DFT results

With GGA-PBEsol, we obtain for Zr$_{3}$HfSe$_{7}$S [#5] (remark: doubtful: it includes the strain energy of another functional's geometry) a ΔE$_{mix}$ vs. C222 HfZr$_{3}$S$_{8}$ and C222 HfZr$_{3}$Se$_{8}$ of -2.473 meV/atom.